DFT results

Na2Ti2As2O in I4/mmm by DFT (PBE) => ΔE_f -1.25 eV per atom